DFT results

Task: estimate the v2-sregTM result for InGa4As5 [I-4m2].
Answer: electron band mass 0.04 m₀

Q: What does TASK give for LiCsS [P6<sub>3</sub>/mmc, no. 194]?
A: The electron band mass is 0.57 m₀.

Task: estimate the PBEsol result for Zn<sub>2</sub>Cd<sub>3</sub>STe<sub>4</sub> [Imm2, no. 44].
Answer: electron band mass 0.07 m₀

Q: What does PBEsol give for BiLi<sub>3</sub>S<sub>4</sub> [I-42m, no. 121] (remark: doubtful)?
A: The electron band mass is 0.68 m₀.